## orthorhombic lanthanum gallate (Pnma), Y_La, 1 of 8 replaced
WC results
remark: doubtful: it includes the strain energy of another functional's geometry
substitution energy: 0.13 eV

## BaSrPtZn (R3m), K substituting for Sr, 1 in 7
AM05 results
remark: doubtful: it includes the strain energy of another functional's geometry
substitution energy: 0.89 eV